Simulation summary

When F at a vacancy trap on the N sublattice of Nb2N (diniobium nitride) (P-31m) (lowest in energy of the symmetry-distinct N sites, F–Nb coordination number 6) is calculated with DFT (r2SCAN) (remark: rough, from a coarse k-mesh), the defect relaxation volume is 4.4 Å3.
When the recoil ejection of H from the surface of β-Si3N4(0001) slab with 6.0 F atoms and 6.0 NH groups per nm² (kick 25° from the outward normal at a random open azimuth to the H atom, which has 1 H-N bond to the surface and lies 0.45 Å below the highest atom, 1.50 nm² cell at 0 K) is calculated with PBEsol on r2SCAN geometries (remark: not checked against measurements), the energy to remove a neutral H atom to infinity without relaxation is 5.14 eV.
We ran DFT (r2SCAN) on an In atom (bonded to 6 O; 2.72 Å from the defect) at an O vacancy (charge +2; the missing O was bonded to 1 In, 2 Ga and 1 Zn; nearest metals In at 2.0 Å, Ga at 2.3 Å, Zn at 2.4 Å, Ga at 2.4 Å and In at 2.7 Å) in amorphous In-Ga-Zn oxide (In:Ga:Zn = 1:3:2) (remark: such values missed their lab check, which had only other elements; a learned potential made the glass; includes a lasting rearrangement of the glass) and found that its nuclear quadrupole interaction constant C_Q(¹¹⁵In) is 292 MHz and its ηQ is 0.65.
We ran r2SCAN+rVV10 with PBEsol's Born charges and ε∞ on perovskite SrTiO3 with 6 Ba for Sr and 6 Hf for Ti in 8 formula units (one quasi-random cell, stress-free, space group Cm, pseudocubic axes a ≤ b ≤ c, single domain at 0 K and fixed strain) (remark: not checked against measurements; the cell is polar, so this may be a frozen ferroelectric's response; omits the quantum motion that keeps real SrTiO3 non-polar) and found that its secant permittivity along b between ±1 MV/cm is 56.8, its induced polarisation along the b axis at 1 MV/cm, in the stiffer sense is 4.67 μC/cm², its energy stored per unit volume in a 1 MV/cm field along the stiffer of the ±b directions is 2.28 J/cm³, its change in polarization on applying 1 MV/cm along the softer of the ±b directions is 5.20 μC/cm² and its stored energy density ∫E dP from 0 to 1 MV/cm along b, on the softer side of the P–E curve is 2.60 J/cm³.
We ran LAK on r2SCAN geometries on an O atom (neighbours Zn at 1.94 Å (which has 3 O), Zn at 2.01 Å (4 O), Zn at 2.01 Å (5 O), Zn at 2.04 Å (4 O); 3.33 Å from the defect) at interstitial H (charge -1; as H on metal; nearest metals Zn at 1.7 Å, Zn at 1.7 Å, Zn at 2.6 Å, In at 2.6 Å and In at 3.3 Å) in amorphous In-Zn oxide (In:Zn = 1:5) (remark: such values missed their lab check; a learned potential made the glass; usually not the lowest form at this charge) and found that its ¹⁷O quadrupolar coupling constant C_Q is 2.49 MHz and its ηQ is 0.54.
When the nearest metal to an H on metal at an O vacancy holding one H (charge -1; with two electrons trapped on metals) in amorphous In-Ga-Zn oxide (In:Ga:Zn = 5:1:6) is calculated with LAK on r2SCAN geometries (remark: such values missed their lab check, which had only other elements; a learned potential made the glass; most sites may ionize in a larger cell; some sites include a lasting rearrangement of the glass; most sites are probably less stable than at charge +1), the 8-site mean of the magnitude of C_Q = eQV_zz/h for In-115 where the atom in question is In is 248 MHz, the ¹¹⁵In nuclear quadrupole coupling constant C_Q (absolute value, minimum over 8 indium sites) is 126 MHz, the ¹¹⁵In quadrupole coupling e²qQ/h (C_Q), largest magnitude among 8 sites occupied by In is 343 MHz and the site-to-site variation in the absolute ¹¹⁵In quadrupole coupling constant C_Q (1σ, 8 indium sites) is 81 MHz.
We ran PBEsol ΔSCF on r2SCAN+rVV10 geometries on a Sb atom (in ClSb; bonded to Cl, and to 2 O of the surface) of the adsorbed product of the step O-H* + O-SbCl2* → (O)2SbCl* + HCl (earlier: SbCl3 binds at O-H and loses Cl as HCl) on amorphous SiO2 surface at a coverage of 4.1 OH per nm² (areal coverage of 0.69 per square nanometer) (remark: its lab check passed, but had no case like this; one small patch, and a learned potential made the glass; the surface is metastable, as it has a lower form; its calibration, in a metal, may not carry over; the product may have lower forms; less sure, as electrons probably drifted into a level that the hole pulls down) and found that its Sb 3d5/2 core ionization energy (relative to the vacuum level of the surface with no adsorbate, calibrated using one experimental peak) is 536.86 eV.
We ran hybrid DFT (HSE06) on a manganese substitutional on aluminum (MnAl) in α-aluminum oxide (charge +1, spin 3/2, about C3 symmetry, nucleus: Al with 6 O at 1.85 to 1.97 Å, 3.49 Å from the atom with the most spin, mean of 3 alike) (remark: the sign means little, as η is near 1) and found that its ²⁷Al quadrupolar coupling constant is 2.38 MHz and its quadrupolar asymmetry parameter ηQ is 0.92.